Computed values

1. H2O on H-terminated Si(110), all top-layer Si dangling bonds capped by H, molecularly adsorbed at 0.80 per nm²: RPBE-D3//r²SCAN+rVV10 (remark: not checked against measurements) Ead (negative values indicate attraction to the surface) -0.12 eV